Computed values

Calculations on WPb2CaO6 (C2/m) with HSE (remark: without LO-TO splitting) yield a top zone-centre optical mode of 823 1/cm.